Computed values

We ran r2SCAN on the lanthanum copper bromide La3Cu2Br2 in P-6m2 and found that its theoretical density is 6.16 g/cm^3, its decomposition energy ΔEd (compound minus competing phases) is 42 meV per atom, its E_coh per atom is 4.15 eV per atom and its Fermi-level density of states is 0.65 per eV per atom. We ran r2SCAN on SnIF in P4/nmm and found that its theoretical density is 5.49 g/cm^3, its decomposition energy ΔEd (compound minus competing phases) is 74 meV per atom and its E_coh per atom is 3.20 eV per atom. When the calcium iron fluoride CaFeF4 in I4/mcm is calculated with r²SCAN+U, the theoretical density is 3.75 g/cm^3 and the decomposition energy ΔEd (compound minus competing phases) is 46 meV per atom. We ran r2SCAN on AgGaSiTe4 in I-4 and found that its theoretical density is 5.45 g/cm^3, its decomposition energy ΔEd (compound minus competing phases) is 41 meV per atom and its E_coh per atom is 2.98 eV per atom.